Simulation summary

gadolinium palladium germanide GdPdGe [P-62m]; MACE-MPA-0 (machine-learned potential); elastic modulus C<sub>44</sub>: 38.86 GPa; polycrystalline Poisson's ratio ν (Hill average): 0.347; polycrystalline P-wave velocity: 3.744 km/s; transverse acoustic velocity v<sub>T</sub> in polycrystalline form: 1.811 km/s; Debye temperature derived from elastic moduli: 221.7 K